Simulation summary

When Ga₂Al₂SbAs₃ (Fmm2, #42) is calculated with PW91, the theoretical min. direct gap is 0.704 eV.

When SrAl₂HfO₆ (Imm2, #44) (keeping the BaAl₂HfO₆ lattice) is calculated with DFT-PBE, the average distance from each atom to its closest neighbor is 2.000 angstrom and the Sr-site bond length averaged over the 12 nearest neighbours is 2.758 angstrom.

We ran DFT-PBEsol on Sn₂BiTaO₆ (R-3, #148) (keeping the Pb₂BiTaO₆ lattice) and found that its electron band mass is 1.22 m0.

We ran DFT-r2SCAN on a sheet of PtSe2 (-0.5% uniaxial strain in its plane, at right angles to a shortest lattice vector) (remark: without LO-TO splitting) and found that its highest optical phonon frequency at Γ is 232 1/cm.

When Ag₃Cu₃Sn₂ (Pm, #6) (-3% (001) biaxial strain) is calculated with PET-OMAD-S (machine-learned potential), the atomic volume is 15.8 A^3/atom.

We ran HSE06@PBE on HgCd₃S₂Se₂ (P3m1, #156) (+3% (0001) biaxial strain, out-of-plane dimension fixed) and found that its theoretical bandgap energy is 1.03 eV.

We ran DFT-r2SCAN on LiLaIn6 (P4/mmm) (+3% uniaxial strain along [110]) (remark: doubtful: the k-mesh, or the interpolation on it, may be too coarse) and found that its atomic volume is 25.3 A^3/atom.

When PtSiCSn (P3m1, #156) is calculated with rev-vdW-DF2, the formation energy is 0.14 eV per atom.

We ran MACE-MPA-0 (machine-learned potential) on ScSn₃Si₄ (Pm-3m, #221) and found that its Hill shear modulus is 17.25 GPa, its Hill-averaged Young's modulus is 47.62 GPa, its C11 is 138.5 GPa, its C12 is 30.26 GPa and its C44 is 5.97 GPa.

We ran DFT-PBE on La5Fe2Al3 (Cmcm) and found that its total magnetic moment per atom is 0.21 μ_B/atom.

When Ag₃Cu₃Al₂ (R-3m, #166) is calculated with DFT-r2SCAN, the formation energy is -0.04 eV per atom.

When AlB₃N₄ (Pm, #6) is calculated with GW (G0W0 from PBEsol), the theoretical bandgap energy is 4.23 eV.

When CoAg₂Cu₅ (P3m1, #156) (uniaxial strain ε = -0.75% along [1-100]) is calculated with WC, the electronic DOS in a window of about ±0.2 eV centered on the Fermi energy is 0.486 states/eV per atom, the degree of spin polarisation around E_F is -38.06 %, the maximum local spin moment is 1.667 μ_B, the energy difference ΔE with respect to the unstrained lattice is 0.325 meV/atom and the applied uniaxial stress (σ > 0 for tension) is -1.185 GPa.

When W₃MoS₈ (Pm, #6) is calculated with PBE+D3(BJ), the S-site bond length averaged over the 3 nearest neighbours is 2.433 angstrom.

When SMoO₆ (P42₁2, #90) is calculated with DFT (LDA), the formation energy is -1.40 eV per atom.

When diamond-cubic Ge (Fd-3m, #227) is calculated with DFT-r2SCAN, the theoretical bandgap energy is 0.37 eV.